DFT results

DFT (r2SCAN) predicts that Ca2HfSnN4 (P2/m) (at 600 K) has a third-order force as a percentage of the second-order force for classical thermal displacements of 18, a percentage contribution of four-phonon processes to the scattering of heat-carrying phonons of 15 and a percentage of lattice thermal conductivity from wave-like tunnelling of 12.